DFT results

crystal; symmetry; system; functional; IP [eV]
tetragonal In2AlP3 (116) surface; I-4m2; terminated by In2AlP3 over In2AlP3, from the bulk band edges; HSE06; 5.7
trigonal Ca2VO3 (10-10) surface; P-3m1; terminated by CaO over VO, from the bulk band edges; r2SCAN+U; 3.6
monoclinic CsAg3Se2 (001) surface; C2/m; terminated by Cs over Se, from the bulk band edges; r2SCAN+rVV10; 2.5
tetragonal Cd4Te2SeS (110) surface; I-42m; terminated by Cd2Te2 over Cd2SeS, from the bulk band edges; HSE06; 6.0